r²SCAN gives Ga$_{i}$ diffusion in niobium disilicide (P6$_2$22, #180) a Ga magnetic moment in the lowest-energy configuration of 0 μ_B, a ΔV$_{rel}$ (ground state) of 20.1 Å³, a closest Ga-Si contact in the lowest-energy structure of 2.26 Å and a closest Ga-Nb contact in the lowest-energy structure of 2.52 Å.